[HSE06] B2 Fe1 O6 Y1 (R-3, #148): calculated smallest direct gap = 3.96 eV, crystal density = 4.21 g/cm3, ΔE vs. competing phases = 19 meV per atom
[HSEsol] Sb31 Si16 Sn1 Zn16 (C2, #5): calculated Eg = 0.00 eV
[r2SCAN+rVV10] Gd(SH)S (P21/m): calculated Eg = 2.37 eV
[r2SCAN] DyGa (Cmcm): crystal density = 8.16 g/cm3, ΔE vs. competing phases = -41 meV per atom, electronic density of states at the Fermi level N(EF) = 0.55 per eV per atom